1. wurtzite AlN in P63mc, Hf on Al's site next to Sc on Al's site, charge 0, spin 1/2, about C1 symmetry, nucleus: Al with 4 N at 1.84 to 1.91 Å, 3.14 Å from the atom with the most spin: r2SCAN on HSE06 geometries (remark: the isotropic part lacks core polarization) a<sub>iso</sub>(²⁷Al) 17.3 MHz, ²⁷Al dipolar hyperfine coupling b (A<sub>∥</sub> = a<sub>iso</sub> + 2b) 0.82 MHz
2. α-aluminium oxide, hafnium-oxygen pair (Hf<sub>Al</sub>–O<sub>i</sub>), charge 0, spin 1/2, about C1 symmetry, nucleus: Al with 7 O at 1.88 to 2.12 Å, 1.98 Å from the atom with the most spin: DD-PBE0 on HSE06 geometries (remark: this charge is never the stable one; the isotropic part lacks core polarization) a<sub>iso</sub>(²⁷Al) -28.9 MHz, ²⁷Al dipolar hyperfine coupling b (A<sub>∥</sub> = a<sub>iso</sub> + 2b) -0.76 MHz